Computed values

When the (110) surface of RuPtNi3Al5 (space group P4mm) (8.4 Å film) is calculated with HSE12, the computed electronic band gap is 0.00 eV.